DFT results

compound, case, method, remark, result
reaction Co(CH2CHCH2)* → Co* + CH2CHCH2* on Co/Si-terminated CoSi(100) precovered with 8.5 SiCl per nm², surface cell area 1.17 nm², harmonic transition-state theory on rev-vdW-DF2, "this method missed its lab check on clean surfaces' barriers; the search may have missed a lower arrangement of the layer; a lower path may have been missed; no saddle, and the path may rise further", log10 k_f(200 °C) in s⁻¹ 7.2; log10 k_f(300 °C) in s⁻¹ 8.4; log10 k_f(400 °C) in s⁻¹ 9.1
amorphous InGaZnO4, "O atom (bonded to 2 In and 1 Ga; 3.82 Å from the defect) at an O vacancy holding one H (charge +1; as H on metal; the missing O was bonded to 3 In; nearest metals In at 2.0 Å, In at 2.1 Å, In at 2.3 Å, Zn at 3.1 Å and In at 3.1 Å)", r²SCAN, "not checked against measurements; a learned potential made the glass; without the cell's charged background, about 0.2 eV higher per unit of positive charge; with the core hole its sign may differ", "O 1s BE shift (initial state only) vs. mean O BE of the defect-free film -0.08 eV; O 1s binding energy shift without final-state effects, relative to the same atom in the absence of the defect -0.28 eV"